- Zn5MnHf6 [Immm], (001) face, thickness t = 13.7 Å: HSE06 WF 4.42 eV
- ordered Sn0.0625Si0.9375 [Pmm2], As substitutional on Si (As_Si) (site 2 of 11), 1 out of 30: r²SCAN unit-cell edge length a 3.919 Å, length of lattice vector b 7.815 Å, average distance from the impurity site to the 4 nearest atoms 2.442 Å, change in average atomic volume 0.069 %